Calculated properties

Task: estimate the r2SCAN meta-GGA result for YMg10Ag2 in Fmmm.
Answer: Bader volume averaged over Y sites 22.2 Å³, Bader volume averaged over Mg sites 13.8 Å³ and Bader volume averaged over Ag sites 43.0 Å³

Q: What does r2SCAN meta-GGA give for intermetallic MnCu6Au2 in C2/m?
A: The shortest Cu–Cu bond length is 2.52 angstrom, the NN Cu–Au separation is 2.64 angstrom and the NN Mn–Au separation is 2.65 angstrom.

Task: estimate the r2SCAN+rVV10 result for IrSeBr in P3m1.
Answer: electron density-of-states effective mass 1.6 m₀, effective DOS Nc (T = 300 K) 5.3e+19 per cm³, energy separation to the next conduction band 0.24 eV, effective hole mass 1.0 m₀, hole density-of-states effective mass 4.3 m₀ and VB effective density of states at 300 K 2.2e+20 per cm³

Q: What does r2SCAN meta-GGA give for the potassium lithium zinc sulfide KLiZnS2 in I-4m2?
A: The NN Li–S separation is 2.38 angstrom, the NN Zn–S separation is 2.38 angstrom and the NN K–S separation is 3.41 angstrom.

Q: What does r2SCAN meta-GGA give for Pr3AsS5Cl2 in Cc?
A: The hole mass 11° off [10−1] is 1.4 m₀, the effective mass of holes at 27° to the ab-plane normal is 5.0 m₀ and the hole mass along the b-axis is 8.0 m₀.

Q: What does r2SCAN+rVV10 give for K3SbSeS3 in R3c?
A: The modulus of the antimony nuclear quadrupole coupling e²Qq/h is 8.25 MHz, the position of the highest-frequency peak in the antimony NQR spectrum is 2.47 MHz, the EFG Vzz (Se) is 47.3 ×10²¹ V/m², the asymmetry parameter of the electric field gradient at Se is 0.00, the EFG Vzz (S) is 19.8 ×10²¹ V/m² and the asymmetry parameter of the electric field gradient at S is 0.05.

Q: What does r2SCAN meta-GGA give for ThSc2 in R-3m?
A: The spectral width of the indefinite-permittivity range is 0.00 eV and the average interband contribution to Im(ε) in the 800–2500 nm range is 47.

Q: What does r2SCAN meta-GGA give for intermetallic Fe5Pt6Cu in Cmmm?
A: The average net Bader charge per Fe atom is 0.83 e, the average net Bader charge per Pt atom is -0.74 e and the average net Bader charge per Cu atom is 0.28 e.

Task: estimate the r2SCAN+U result for the copper indium iridium oxide Cu2InIrO6 in C2/c.
Answer: E above hull 139 meV/atom, calculated density 7.43 g/cc and formation energy per atom including spin-orbit coupling -1.007 eV atom⁻¹

Task: estimate the r2SCAN meta-GGA result for intermetallic Mg4AlSn in P4/mmm.
Answer: average net Bader charge per Mg atom 1.45 e, average net Bader charge per Al atom -2.94 e and average net Bader charge per Sn atom -2.85 e

Q: What does r2SCAN meta-GGA give for intermetallic Ta3RuRh2 in P4/mmm?
A: The average net Bader charge per Ta atom is 1.13 e, the average net Bader charge per Ru atom is -1.15 e and the average net Bader charge per Rh atom is -1.12 e.

Task: estimate the r2SCAN shifted to the HSE06 gap + SOC result for BiGa3(BO3)4 in R32.
Answer: zero-frequency electronic refractive index 1.91, optical dielectric constant 3.66, optical constant n at 589 nm 1.95, long-wavelength birefringence 0.077, birefringence (λ = 589 nm) 0.083 and reciprocal dispersive power 33